Computed values

| Formula | Space group | Functional | Result |
|---|---|---|---|
| Al2BN3 | P21, No. 4 | r2SCAN | net magnetic moment μ 0.00 μ_B/atom |
| RbInTe2 | C2/c, No. 15 | r²SCAN+rVV10 | D_calc 4.65 g/cc; energy relative to the most stable decomposition products 28 meV/atom; atomization energy per atom 2.99 eV/atom |